Calculated properties

PBEsol+DMFT run on trigonal CoMoNi in P3m1 finished: largest screened d-shell local moment in the paramagnetic phase = 0.428 Bohr magnetons, maximum short-time (τ = 0) d-shell moment = 1.749 Bohr magnetons, mass enhancement m*/m = 1.664
OFR2 run on monoclinic AlZn₇ in C2/m, neutral Al-site vacancy, 32-atom supercell finished: electronic density of states near the Fermi level (within about 0.4 eV) = 0.317 states/eV per atom
r2SCAN run on cubic AcO₆OsRb₂ in Fm3̄m, Ba-for-Rb substitution, 1 out of 8 finished: a = 8.702 angstrom, ⟨dNN⟩ (dopant site, 12-fold coordination) = 2.998 angstrom, volumetric strain based on volume per atom = -0.191 %
r2SCAN run on trigonal FeNb₆Sn₂ in P31m, Cd-for-Sn substitution, 1 out of 6 finished: electronic density of states near the Fermi level (within about 0.4 eV) = 0.766 states/eV per atom
TM run on CsAuI4O12 in C2, neutral I vacancy (site 2 of 2), 36-atom cell finished: M_tot per cell = 1 Bohr magnetons, maximum local spin moment = 0.332 Bohr magnetons
evGW0@r²SCAN run on Mg8SiGe3 in Pm-3m finished: calculated energy gap = 0.5 eV
optB88-vdW run on tetragonal AlCuTi in I4mm, Au-for-Cu substitution, 1 out of 9 finished: electronic density of states near the Fermi level (within about 0.4 eV) = 0.694 states/eV per atom
r2SCAN run on orthorhombic Ge₆TaV₂ in C222 finished: electronic density of states near the Fermi level (within about 0.2 eV) = 0.494 states/eV per atom
PET-MAD-S 1.6 (machine-learned potential) run on Sc16SeS in P-62m finished: elastic stiffness c44 = 53.12 GPa, maximum zone-centre phonon frequency ω_max of the modelled cell = 272.4 1/cm, Sc₈Se–Sc₈S mixing energy (P6̄2m endmembers as reference) = 2.057 meV per atom, Poisson's ratio (Hill) = 0.212, longitudinal acoustic velocity (polycrystalline average) = 5.943 km/s, S-wave velocity of the polycrystalline material = 3.591 km/s
r2SCAN run on monoclinic Ge₂MoSi₄Ta₂ in C2 finished: electronic density of states near the Fermi level (within about 0.2 eV) = 0.297 states/eV per atom
r²SCAN+rVV10 run on SrPb2O2Cl2 in C2/m, sheet, 2 layers finished: electron band mass = 0.55 mₑ
PBEsol+DMFT run on monoclinic Se₄VZr in P2/m, 2D form, layer number N = 1 finished: largest screened d-shell local moment in the paramagnetic phase = 1.142 Bohr magnetons, maximum short-time (τ = 0) d-shell moment = 2.033 Bohr magnetons, mass enhancement m*/m = 1.993
r²SCAN+D3(BJ) run on monoclinic Cd₂MgO₄Zn in P2/m, neutral O-site vacancy (next to 3 Cd, 1 Mg and 2 Zn), 32-atom cell, μi = μi(pure element) finished: E_form = 3.7 eV
PET-OMat-S (machine-learned potential) run on trigonal Mn₂S₆Ti in P3̄m1, Cl-for-S substitution (site 2 of 3), 1 out of 24 (remark: doubtful: it includes the strain energy of another functional's geometry) finished: substitutional energy = -0.7 eV
r2SCAN run on rhombohedral Co₂Pd₃ in R3̄m, (101̄1) slab, thickness t = 9.2 Å finished: work function = 4.7 eV
r²SCAN+SOC run on tetragonal MnMoTa₂ in P4/mmm, vanadium-for-Ta substitution, 1 out of 16 finished: electronic density of states near the Fermi level (within about 0.4 eV) = 0.596 states/eV per atom
GW (G0W0@PBEsol) run on monoclinic O₆PbSnSr₂ in P2₁/c, neutral Pb-on-Sn antisite, 40-atom supercell finished: calculated widest gap in the density of states around EF = 1.948 eV, calculated HOMO-LUMO gap = 1.948 eV
r2SCAN run on tetragonal Ge₄HfIr₂Ni₄Ti in I4mm finished: V/N = 14 Å³/atom
PET-OMAD-S (machine-learned potential) run on tetragonal Li₃Ru₂ZnZr₆ in I4mm finished: formation enthalpy = -0.1 eV per atom
r²SCAN+D4 run on monoclinic AlIn₃P₃Sb in Pm, Bi-for-Sb substitution, 1 out of 4 finished: calculated HOMO-LUMO gap = 0.113 eV
GAM run on tetragonal Ba₃O₇Ru₂ in I4/mmm finished: electronic density of states near the Fermi level (within about 0.4 eV) = 0.327 states/eV per atom, spin polarization P close to the Fermi level = -50.41 %, maximum local spin moment = 1.650 Bohr magnetons
HSE06 run on PtAu2Zn in P4mm finished: electronic density of states near the Fermi level (within about 0.4 eV) = 0.243 states/eV per atom
WC run on CoCuAl2 in Fm-3m, Ni substituting for Cu, 1 in 8 finished: electronic density of states near the Fermi level (within about 0.4 eV) = 0.520 states/eV per atom
PBEsol run on TiAl3-type Pd₃Ta, Ag-for-Ta substitution, 1 out of 9 finished: substitutional energy = 1.8 eV